osmium monosilicide (Pm-3m), substrate-free layer, 3.09 nm thick, parallel to the (100) plane, 21 atomic layers, both faces Si-terminated, 300 K, current along [010] | RPBE on rescaled r2SCAN geometries (remark: not checked against measurements; functionals differ widely on its moments) | ballistic conductance per width G/W at -0.2 eV relative to the Fermi level 21.6 G₀/nm | ballistic conductance per width G/W at -0.1 eV relative to the Fermi level 21.7 G₀/nm | ballistic conductance per width G/W at +0.1 eV relative to the Fermi level 19.6 G₀/nm | ballistic conductance per width G/W at +0.2 eV relative to the Fermi level 18.4 G₀/nm
Ta5N6 (P63/mcm), interstitial O, most stable site, O next to 3 Ta and 4 N | DFT-r2SCAN (remark: the real crystal is probably full of vacancies, unlike this ideal one) | partial charge on oxygen from Bader analysis -1.06 e | O Bader volume 9.1 Å^3
MgZn3Se4 (P-43m), Ru on Mg's site, an ordered alloy | DFT-HSE06 | nearest-neighbour Ru–Se distance, charge state -1 2.51 Å | magnitude of the Ru displacement from its lattice site for defect charge -1 0.00 Å
HfB2 (P6/mmm), cleavage on the (0001) plane, AlB2-type structure, cut between atomic planes 1.74 Å apart, with B outermost on one side and Hf on the other | PBEsol on rescaled r2SCAN geometries (remark: not checked against measurements; may be of another magnetic state) | relaxed work of separation W_sep in the 1×1 surface cell (both surfaces combined) 8.45 J m⁻² | unrelaxed work of separation (both surfaces combined) 8.63 J m⁻² | ideal cleavage strength (rigid separation, estimated at the opening where the r2SCAN stress peaks) 52.9 GPa
hydroxylated β-Ga2O3(010), with 5.8 terminal OH and 5.8 bridging OH per nm², surface O atom (bonded to 2 Ga, and to Zr of the adsorbate; 1.6 Å below the adsorbate-free surface's top heavy atom) beside the adsorbed product of the step O-H* + ZrCp(NMe2)3 → O-Zr(C5H5)(NMe2)2* + HNMe2, coverage 0.73 per nm² | r2SCAN+rVV10 (remark: the product may have lower forms) | shortest O–Ga bond length 1.83 Å | maximum O–Ga bond length 1.96 Å | O–Zr(ads) bond length 2.21 Å
non-crystalline LaAlO3, reaction La-O + H2 → La-H + H-O of one molecule with one La-O bond, at one 2.5 Å bond picked as typical, with the attacked La bonded to 8 O, and the leaving O to 1 Al and 3 La at angles of 92°, 98° and 104° to the bond | rev-vdW-DF2 on r2SCAN+rVV10 geometries (remark: barely checked against measurements; a learned potential made the glass; other bonds change too; probably about 0.2 eV too low, to judge by coupled cluster on molecules; the search is unsure in glasses with a metal; includes the molecule's move from another atom, where it may react more easily; leaves out any barrier to the bond's final parting) | ETS − E(lowest state of the molecule beside the bond) 0.83 eV
Si2CN4 (Aea2), interstitial Ni | DFT-HSE06 (remark: a lower state may be missing; this method missed its lab check) | maximum stable charge state, q_max 2 e
monoclinic hafnium(IV) oxide, (Zr_Hf–O_i) defect complex, charge +1, spin 1/2, about C1 symmetry, nucleus: O with 1 O at 1.37 Å, 2 Hf at 2.17 to 2.34 Å and 1 Zr at 2.29 Å, 1.37 Å from the atom with the most spin | DFT-HSE06 (remark: this charge is never the stable one) | p-orbital spin population in the atom's PAW sphere 0.118 electrons
amorphous In-Ga-Zn oxide (In:Ga:Zn = 3:2:1), In atom (with a share of the trapped electrons; neighbours O at 2.15, 2.18 and 2.33 Å; nearest metal In at 3.02 Å; 4.11 Å from the defect) at an O vacancy holding one H (charge -1; as H on metal; the missing O was bonded to 1 In, 1 Ga and 2 Zn; nearest metals Ga at 1.8 Å, Zn at 2.1 Å, In at 2.4 Å, Zn at 2.7 Å and Ga at 3.2 Å) | DFT-r2SCAN (remark: not checked against measurements; a learned potential made the glass; it may ionize in a larger cell; metals trap two of the electrons, and in HSE06 such forms are almost never as stable as charge +1; without the cell's charged background, about 0.2 eV higher per unit of positive charge; with the core hole its sign may differ) | initial-state indium 1s core-electron binding energy minus its mean value in the film without defects 0.27 eV | change in the atom's initial-state In 1s binding energy on introducing the defect 0.10 eV
isolated Au adatom at the A-type step (square microfacet) of Ru(0001) | r2SCAN+rVV10 (remark: this method missed its lab check on metal adatoms; the slab's magnetism may be an artefact) | E_ads at the step foot (vs. free atom, negative = bound) -4.494 eV
ZnO(0001) (wurtzite, hydroxylated, 5.6 bridging OH/nm²), surface Zn atom (bonded to 4 O; 1.3 Å below the adsorbate-free surface's top heavy atom; Zn-O 1.96 to 2.02 Å; one of 2 alike) beside the adsorbed product of the step O-H* + O-GaMe2* → (O)2GaMe* + CH4 (earlier: GaMe3 binds at O-H and loses Me as CH4), coverage 0.92 per nm² | r2SCAN ΔSCF on r2SCAN+rVV10 geometries (remark: its lab check passed, but had no case like this; the slab has an unscreened polarization field; the slab's own field lowers the top's lines by roughly 0.2 eV against the substrate's; the product may have lower forms) | ΔEB(Zn 2p3/2) relative to the substrate line -0.13 eV | initial-state component of the Zn 2p3/2 binding energy shift with respect to the substrate line -0.29 eV
H at an interstitial site in amorphous In-Si oxide (In:Si = 5:1 at. ratio), 155-atom sample no. 1 | r2SCAN + transition-state theory (remark: a learned potential made the glass; not checked against measurements) | kinetic isotope effect for diffusion, DH/DD, at 100 °C 1.4 | kinetic isotope effect for diffusion, DH/DD, at 200 °C 1.3 | kinetic isotope effect for diffusion, DH/DD, at 300 °C 1.3 | kinetic isotope effect for diffusion, DH/DD, at 400 °C 1.3
dissociation of adsorbed SiH3Cl into adsorbed SiH2Cl and H on the Si-terminated C54-TiSi2(111) surface precovered with 3.7 N(CH3)2/nm², 1.36 nm² cell | optB88-vdW//rev-vdW-DF2 (remark: not checked against measurements; an adsorbed state may be short-lived; it may split as it lands; the layer rearranges into a higher form than its reference, and a lower one may exist) | ΔrE for separately adsorbed species -0.20 eV
bare Mo2N(001) in its β phase, ordered monolayer of the thiol C12H26S (R-SH → RS* + ½ H2, R = dodecyl), 3.69 molecules per nm², 2 per cell | optB88-vdW on rev-vdW-DF2 geometries (remark: not checked against measurements; r2SCAN+rVV10's magnetism here may be an artefact; the uncoated surface has a lower, rebuilt form) | SAM formation energy per molecule vs the unfunctionalized surface and gas-phase precursor (negative if exothermic) -3.37 eV
zinc-blende CdTe (F-43m), interstitial Cl | r2SCAN+rVV10 with HSE06 band edges (remark: a lower state may be missing) | no-phonon line energy for electron trapping by the defect in charge state 0 1.26 eV | reorganization energy for electron capture by the q = 0 defect 1.23 eV | average phonon energy for electron capture in charge state 0 13 meV | lower bound on the Huang–Rhys factor S for electron capture in charge state 0 93.9 | classical electron capture barrier ΔEb (initial charge 0) 0.00 eV
reaction 4 Al(CH3CH(CH2)CH3)3(g) + 9/2 [Cu(Me-amd)]2(g) → Cu9Al4(s) + 9 HMe-amd(g) + 12 CH3C(CH2)CH3(g) + 3/2 H2(g), HMe-amd: N,N'-dimethylacetamidine, Me-amd: N,N'-dimethylacetamidinate | r2SCAN+rVV10//rev-vdW-DF2 (remark: this method missed its lab check, putting depositions too far uphill) | reaction energy (electronic) -1.54 eV | ΔG at 200 °C with each gas at 1 bar -13.69 eV | ΔG at 300 °C with each gas at 1 bar -16.04 eV | ΔG at 400 °C with each gas at 1 bar -18.37 eV
zirconium(IV) silicate (I4_1/amd), Ca_Si center | DD-RSH-CAM (remark: the carriers may be the host's own; a charge may not be stable) | (+4/+3) charge transition level above the VBM 1.28 eV | (+4/+3) charge transition level below the CBM 6.72 eV
hafnium(IV) silicate (I4_1/amd), (P_Si–Y_Hf) defect complex, charge -1, spin 1/2, about C1 symmetry, nucleus: Hf with 8 O at 2.08 to 2.28 Å, 3.45 Å from the atom with the most spin | DFT-HSE06 (remark: this charge is never the stable one; the isotropic part lacks core polarization) | ¹⁷⁷Hf principal hyperfine coupling constant (smallest in magnitude) -6.50 MHz | intermediate-magnitude principal value of the ¹⁷⁷Hf hyperfine tensor -7.29 MHz | largest-magnitude principal value of the ¹⁷⁷Hf hyperfine tensor -7.36 MHz
non-crystalline La2Hf2O7, reaction La-O + HF → La-F + H-O of one molecule with one La-O bond, at one 2.39 Å bond picked for a low transition state, with the attacked La bonded to 8 O, and the leaving O to 1 Hf and 2 La at angles of 100° and 115° to the bond | r2SCAN+rVV10 (remark: this method missed its lab check on reaction energies; a learned potential made the glass; other bonds change too; the search is unsure in glasses with a metal; the molecule falls apart with no barrier; the attacked bond doesn't fully break; the energy may include a settling of the glass) | ΔG of reaction at 25 °C, 1 bar per gas -1.02 eV | ΔG of reaction at 400 °C, 1 bar per gas -0.53 eV | ΔG of reaction at 900 °C, 1 bar per gas 0.10 eV
hydroxylated monoclinic ZrO2(-111), with 4.5 bridging OH per nm², N atom (in C7H11NZr; bonded to 2 C and Zr, and to Zr of the surface) of the adsorbed product of the step O-H* + O-Zr(C5H5)(NMe2)2* → (O)2Zr(C5H5)(NMe2)* + HNMe2 (earlier: ZrCp(NMe2)3 binds at O-H and loses NMe2 as HNMe2), coverage 0.75 per nm² | HSE06 ΔSCF on r2SCAN+rVV10 geometries (remark: not checked against measurements; the product may have lower forms) | N 1s core-level shift (CLS) vs. gas-phase CpZr(NMe2)3 N bonded to 2 C and Zr, mean of 3 alike atoms -0.18 eV
4H-SiC(0001), with one H on each top Si atom, after adsorbing 4.1 HCl per nm², 0.98 nm² cell | r2SCAN+rVV10 (remark: a rebuilt layer, which a real surface needn't reach; on the hexagonally stacked one of this polytype's two terraces) | mean net atomic charge (Bader) before modification, surface C that gains 1 added H neighbors -2.89 e | avg. Bader partial charge, surface C carrying 1 added H, after modification -2.20 e | mean C–Si back-bond length before modification, for back bonds that stay intact, surface C bonded to 1 of the added H 1.883 Å | mean bond distance from surface C carrying 1 added H to its back-bonded Si neighbors, intact bonds, after modification 1.872 Å
Ag (Fm-3m), free-standing 0.71 nm thick (111) film, 3 atomic layers, with 6.9 H atoms/nm² adsorbed in an ordered layer on the top face, 300 K, current along [10-1] | PBEsol on rescaled r2SCAN geometries (remark: not checked against measurements) | ballistic conductance per width G/W at -0.2 eV relative to the Fermi level 5.02 G₀/nm | ballistic conductance per width G/W at -0.1 eV relative to the Fermi level 4.86 G₀/nm | ballistic conductance per width G/W at +0.1 eV relative to the Fermi level 4.92 G₀/nm | ballistic conductance per width G/W at +0.2 eV relative to the Fermi level 5.20 G₀/nm
wz-GaN:Mg,Sn with 8.33% Mg and 8.33% Sn as percentages of all cation sites, stress-free, one quasi-random Ga40Mg4Sn4N48 cell, lowest unconstrained path found for polarization reversal in 48 formula units | DFT-PBEsol (remark: not checked against measurements) | ferroelectric switching barrier 104.3 meV per formula unit
gallium mononitride (F-43m), in shear on (111) along [11-2], other stresses relaxed | DFT-PBEsol | shear stress (true) at 42% applied shear strain 15.8 GPa | shear stress (true) at 45.5% applied shear strain 16.1 GPa | shear stress (true) at 49% applied shear strain 16.0 GPa | shear stress (true) at 52.5% applied shear strain 14.6 GPa
the reaction PtF3* → PtF2* + F* on Pt(111) | harmonic transition-state theory on RPBE//rev-vdW-DF2 | log10(kf/s⁻¹) at 200 °C 0.8 | log10(kf/s⁻¹) at 300 °C 2.9 | log10(kf/s⁻¹) at 400 °C 4.3 | log10 of the reverse rate coefficient in s⁻¹ per surface site at 300 °C, for unit coverages of the reacting species 6.2
the aqueous cleavage of the Si-C bond of Si(OH)2F-CH3 (a cluster model of a low-k organosilicate) by water (helped by NH3), 3 further explicit waters, etchant at 1 mol/L, associative path | ωB97M-V/SMD//B3LYP-D4 (remark: this method missed its lab check) | E_elec(RC) rel. to isolated reactants -47.7 kJ/mol | E_elec rel. to isolated reactants (TS1, Si-O formation/H transfer) -4.4 kJ/mol | ΔE_elec of the intermediate (adduct) vs. separated reactants -41.8 kJ/mol | relative electronic energy of transition state 2 (Si-C scission and H transfer, separated reactants as zero) 95.7 kJ/mol | relative electronic energy of the product complex (separated reactants set to zero) -132.6 kJ/mol
a-InGaO (In:Ga = 1:2), In atom (bonded to 6 O; 2.77 Å from the defect) at an O vacancy holding two H (charge 0; as two H on metals; the missing O was bonded to 1 In and 2 Ga; nearest metals Ga at 2.0 Å, Ga at 2.2 Å, In at 2.3 Å, Ga at 2.8 Å and Ga at 3.5 Å) | DFT-r2SCAN (remark: not checked against measurements; a learned potential made the glass; with the core hole its sign may differ) | initial-state indium 1s core-electron binding energy minus its mean value in the film without defects 0.01 eV | change in the atom's initial-state In 1s binding energy on introducing the defect 0.03 eV
α-cristobalite SiO2(101) slab with 4.9 single Si–OH groups per square nanometer of surface, reaction O-H* + SnCl4 → O-SnCl3* + HCl (first ligand exchange), 1.63 nm² cell | r2SCAN+rVV10 (remark: this method missed its lab check on barriers) | barrier height ΔE‡ referenced to the adsorbed reactant state 0.85 eV | transition state energy ETS referenced to the non-interacting reactants 0.19 eV | Ea,rev (from adsorbed products) 0.29 eV | overall barrier height including desorption, max(Ej − Ei) over all states i and later states j 0.98 eV
2H-aluminium nitride, Mo_Al center, charge +2, spin 1/2, about Cs symmetry, nucleus: Al with 4 N at 1.86 to 1.96 Å, 3.08 Å from the atom with the most spin, mean of 2 alike | PBEsol on HSE06 geometries | quadrupole coupling constant CQ(²⁷Al) 9.51 MHz | spin density integrated over the atom's Voronoi cell 0.009 electrons
O at an interstitial site in amorphous Ga-Zn oxide (Ga:Zn = 1:1 at. ratio) | DFT-HSE06 (remark: a learned potential made the glass; not checked against measurements; it may sooner change its charge at most sites; a lower hop is often missed) | standard deviation over sites of the lowest single-hop barrier (charge 0, the O-O bond passes to another pair of O) 0.18 eV
nickel monosilicide (Pnma), free-standing wire, 1.51 nm across and running along [001],, 84 atoms per repeat, as Ni42Si42, 300 K, current along the wire | DFT-r2SCAN (remark: not checked against measurements; partly reconstructed from the ideal cut) | ballistic conductance at E − EF = -0.2 eV 5.01 G₀ | ballistic conductance at E − EF = -0.1 eV 4.76 G₀ | ballistic conductance at E − EF = +0.1 eV 4.76 G₀ | ballistic conductance at E − EF = +0.2 eV 5.25 G₀
Hf0.5Zr0.5O2 in the tetragonal P42/nmc phase with 3.12% aluminum and 3.12% phosphorus substitution on the cation sublattice, stress-free, one quasi-random Hf15Zr15AlPO64 cell | r2SCAN+rVV10 (remark: the tetragonal cell is distorted, and is tetragonal only on average; the cell is held, and may deform if free) | effective infrared-active mode frequency 215 cm⁻¹